Simulation summary

Calculations on LiCuAl<sub>7</sub>O<sub>14</sub>H<sub>5</sub> (space group R3m) with r²SCAN yield a least principal strain coefficient in a field along the polar axis of 3.6 pC/N, a largest piezoelectric shear coefficient of 19.3 pC/N and a largest coupling of a shear thickness vibration of 14.1 %.
With r²SCAN, we obtain for PbBiTe<sub>2</sub> (space group R-3m) a ratio of the second-greatest to the greatest of the three principal plasma energies of 0.67, a share of sunlight that a flat surface absorbs of 30 %, a transmittance of daylight through a film 10 nm thick of 9 %, a plasmonic quality −ε1/ε2 at 532 nm of 0.94, a reflectance at 532 nm of 77 % and a contrast of the reflectance between polarisations at 532 nm of 2 points.
Calculations on the (210) surface of ZrNb3 (space group Fm-3m) with r²SCAN yield a surface energy of 2.05 J/m².
Calculations on a Bi<sub>2</sub>MnTiO<sub>6</sub>(010) slab (space group P1) with r2SCAN+U (remark: perhaps lowered by a distortion) yield a surface energy of 0.70 J/m².
Calculations on RbTi<sub>2</sub>V<sub>3</sub>O<sub>12</sub> (space group R-3c) with r2SCAN+U yield an energy of formation of -2.70 eV per atom.
With r2SCAN+U, we obtain for LiTiWO4 (space group P4122) a volume of 11.2 Å³ per atom.
With r2SCAN+U, we obtain for Mo<sub>2</sub>O<sub>3</sub>(PO<sub>4</sub>)<sub>2</sub> (space group Pc) an energy of formation of -2.13 eV per atom.
With r²SCAN, we obtain for Cu<sub>2</sub>In<sub>3</sub>Sn (space group P-4m2) a volume of 21.1 Å³ per atom.